Computed values

## monoclinic Sr2ThLi2Se5 [C2/m]
SevenNet-l3i5 (machine-learned potential) results
lowest q = 0 optical phonon frequency ν_opt (minus sign if imaginary): 47.34 1/cm

## monoclinic CsLi2Au3Br6 [C2/m]
r2SCAN results
remark: doubtful: two programs disagree under PBEsol
theoretical band gap E_g: 2.99 eV

## monoclinic Ag2Ga2SeSTe2 [C2], +1% biaxial strain in the (001) plane, other dimensions held
PBEsol results
lowest q = 0 optical phonon frequency ν_opt (minus sign if imaginary): 24.73 1/cm

## AsAt3 [R-3]
r2SCAN+rVV10 results
formation energy from the elements: -0.37 eV/atom